DFT results

r2SCAN gives Hf5Al in P-62m a mass density of 12.09 g/cm^3, an average nearest-neighbour interatomic distance of 3.040 Å, an a-axis length of 5.424 Å, a c-axis length of 4.957 Å and an average nearest-neighbor distance at the 12-coordinate Hf site of 3.104 Å.